Calculations on a V atom (in Cl2OV; bonded to O and 2 Cl, and to O of the surface) of the adsorbed product of the step O-H* + VOCl3 → O-VOCl2* + HCl on α-cristobalite SiO2(101) with 4.9 single silanols per nm² (coverage 0.61 per nm²) with PBEsol ΔSCF on r²SCAN+rVV10 geometries (remark: its lab check passed, but had no case like this; its calibration, in a metal, may not carry over; the product may have lower forms; less sure, as electrons probably drifted into a level that the hole pulls down; less sure for a transition metal in a compound) yield a binding energy E<sub>b</sub> of the vanadium 2p3/2 level with respect to the vacuum level of the surface without adsorbates (calibrated to one measured line) of 523.20 eV.

Calculations on a V atom (bonded to O and 3 Cl) of gaseous trichlorooxovanadium (VOCl3) (in the isolated-molecule limit) with RPBE ΔSCF on r²SCAN+rVV10 geometries (remark: its lab check passed, but lacked some of these elements; its calibration, in a metal, may not carry over; less sure for a transition metal in a compound) yield a V 2p3/2 XPS binding energy on the vacuum scale with single-line experimental calibration of 523.97 eV.